Q: What does r2SCAN-D4//ωB97X-D3(BJ) give for gaseous CrO2Cl2 (name: dichlorodioxochromium) (remark: not checked against measurements; the double hybrid and the other functionals disagree)?
A: The vertical ionization energy is 11.73 eV, the adiabatic ionization energy (the cation is rearranged) is 11.72 eV, the vertical electron affinity is 2.95 eV, the adiabatic electron affinity is 3.53 eV and the anion vertical detachment energy is 3.80 eV.

Task: estimate the r2SCAN-D4//ωB97X-D3(BJ) result for gaseous MoFCl5 (name: pentachlorofluoromolybdenum) (remark: not checked against measurements).
Answer: vertical ionization energy 10.62 eV, adiabatic ionization energy 10.07 eV, vertical electron affinity 4.09 eV, adiabatic electron affinity 4.41 eV and anion vertical detachment energy 4.41 eV

Q: What does r2SCAN-D4//ωB97X-D3(BJ) give for gaseous Ga(NMe2)2 (name: bis(dimethylamido)gallium) (remark: not checked against measurements)?
A: The vertical ionization energy is 6.90 eV, the adiabatic ionization energy is 6.33 eV, the vertical electron affinity is 1.01 eV, the adiabatic electron affinity is 1.56 eV and the anion vertical detachment energy is 1.74 eV.

Q: What does PBE0-D3(BJ)//ωB97X-D3(BJ) give for gaseous W(C2H4)(CO)5 (name: pentacarbonyl(ethylene)tungsten) (remark: not checked against measurements)?
A: The vertical ionization energy is 8.03 eV and the adiabatic ionization energy is 7.92 eV.

Task: estimate the CCSD(T)//ωB97X-D3(BJ) result for gaseous ZrCp (name: (cyclopentadienyl)zirconium) (remark: not checked against measurements; a ground state's spin is unsure).
Answer: vertical ionization energy 5.43 eV, adiabatic ionization energy 5.44 eV, vertical electron affinity 0.85 eV and adiabatic electron affinity 0.88 eV

Q: What does r2SCAN-D4//ωB97X-D3(BJ) give for gaseous Co(CO)(NO) (name: carbonyl(nitrosyl)cobalt) (remark: not a one-electron transition, so may not be a spectrum's first strong band)?
A: The vertical ionization energy is 7.78 eV.

Q: What does r2SCAN-D4//ωB97X-D3(BJ) give for gaseous AuMe(PMe3) (name: methyl(trimethylphosphine)gold) (remark: not checked against measurements)?
A: The vertical ionization energy is 8.04 eV and the adiabatic ionization energy is 7.58 eV.

Task: estimate the CCSD(T)//ωB97X-D3(BJ) result for gaseous P(SiH3)3 (name: tris(silyl)phosphine) (remark: not checked against measurements).
Answer: vertical ionization energy 9.49 eV and adiabatic ionization energy 8.24 eV